Na₂PtS₂ (#36), hole-type charge carriers; r²SCAN with spin–orbit coupling (remark: The undoped crystal's own electrons and holes change the coefficient by 10 μV/K or more up to 10¹⁸ per cm³ at 900 K, and the second set's often at heavier doping and lower temperature too. Those values hang on the gap, and on giving electrons and holes the same relaxation time. r2SCAN usually makes a gap too narrow. HSE06 gives these bands a gap of 2.26 eV); Seebeck coefficient at 600 K and a carrier concentration of 1e+18 cm⁻³ 802 uV/K; Seebeck coefficient at 600 K and a carrier concentration of 1e+19 cm⁻³ 604 uV/K; Seebeck coefficient at 600 K and a carrier concentration of 1e+20 cm⁻³ 406 uV/K; Seebeck coefficient at 600 K and a carrier concentration of 1e+21 cm⁻³ 209 uV/K
Ba2BiTaO6 (C2/m), holes; r²SCAN with spin–orbit coupling; Seebeck coefficient at 600 K and a carrier concentration of 1e+18 cm⁻³ 595 uV/K; Seebeck coefficient at 600 K and a carrier concentration of 1e+19 cm⁻³ 398 uV/K; Seebeck coefficient at 600 K and a carrier concentration of 1e+20 cm⁻³ 213 uV/K; Seebeck coefficient at 600 K and a carrier concentration of 1e+21 cm⁻³ 83 uV/K
SrAgScTe₃ (#11), n-type carriers; r²SCAN with spin–orbit coupling (remark: The undoped crystal's own electrons and holes change the coefficient by 10 μV/K or more up to 10¹⁸ per cm³ at 600 K and up to 10¹⁹ at 900 K, and the second set's often at heavier doping and lower temperature too. Those values hang on the gap, and on giving electrons and holes the same relaxation time. r2SCAN usually makes a gap too narrow. HSE06 gives these bands a gap of 0.81 eV); Seebeck coefficient at 600 K and a carrier concentration of 1e+18 cm⁻³ -339 uV/K; Seebeck coefficient at 600 K and a carrier concentration of 1e+19 cm⁻³ -336 uV/K; Seebeck coefficient at 600 K and a carrier concentration of 1e+20 cm⁻³ -153 uV/K; Seebeck coefficient at 600 K and a carrier concentration of 1e+21 cm⁻³ -40 uV/K
rocksalt baria, n-type carriers; r²SCAN with spin–orbit coupling; Seebeck coefficient at 600 K and a carrier concentration of 1e+18 cm⁻³ -605 uV/K; Seebeck coefficient at 600 K and a carrier concentration of 1e+19 cm⁻³ -408 uV/K; Seebeck coefficient at 600 K and a carrier concentration of 1e+20 cm⁻³ -216 uV/K; Seebeck coefficient at 600 K and a carrier concentration of 1e+21 cm⁻³ -70 uV/K
P₂Te₂O₉ (#9), n-type carriers; r²SCAN with spin–orbit coupling (remark: The electrons are so heavy that they may hop rather than move in bands, which the calculation assumes); Seebeck coefficient at 600 K and a carrier concentration of 1e+18 cm⁻³ -763 uV/K; Seebeck coefficient at 600 K and a carrier concentration of 1e+19 cm⁻³ -565 uV/K; Seebeck coefficient at 600 K and a carrier concentration of 1e+20 cm⁻³ -366 uV/K; Seebeck coefficient at 600 K and a carrier concentration of 1e+21 cm⁻³ -169 uV/K
Ba₇Pd(BO₃)₆ (#148), n-type carriers; r²SCAN with spin–orbit coupling (remark: The electrons are so heavy that they may hop rather than move in bands, which the calculation assumes); Seebeck coefficient at 600 K and a carrier concentration of 1e+18 cm⁻³ -783 uV/K; Seebeck coefficient at 600 K and a carrier concentration of 1e+19 cm⁻³ -584 uV/K; Seebeck coefficient at 600 K and a carrier concentration of 1e+20 cm⁻³ -385 uV/K; Seebeck coefficient at 600 K and a carrier concentration of 1e+21 cm⁻³ -178 uV/K
Ag₂ScInO₄ (#164), hole-type charge carriers; r²SCAN with spin–orbit coupling (remark: The undoped crystal's own electrons and holes change the coefficient by 10 μV/K or more up to 10¹⁸ per cm³ at 900 K, and the second set's often at heavier doping and lower temperature too. Those values hang on the gap, and on giving electrons and holes the same relaxation time. r2SCAN usually makes a gap too narrow. HSE06 gives these bands a gap of 2.16 eV); Seebeck coefficient at 600 K and a carrier concentration of 1e+18 cm⁻³ 784 uV/K; Seebeck coefficient at 600 K and a carrier concentration of 1e+19 cm⁻³ 586 uV/K; Seebeck coefficient at 600 K and a carrier concentration of 1e+20 cm⁻³ 388 uV/K; Seebeck coefficient at 600 K and a carrier concentration of 1e+21 cm⁻³ 197 uV/K
ordered Mg₀.₅Cd₀.₂₅Zn₀.₂₅S (#121), hole-type charge carriers; HSE06 with spin–orbit coupling; Seebeck coefficient at 600 K and a carrier concentration of 1e+18 cm⁻³ 731 uV/K; Seebeck coefficient at 600 K and a carrier concentration of 1e+19 cm⁻³ 533 uV/K; Seebeck coefficient at 600 K and a carrier concentration of 1e+20 cm⁻³ 338 uV/K; Seebeck coefficient at 600 K and a carrier concentration of 1e+21 cm⁻³ 158 uV/K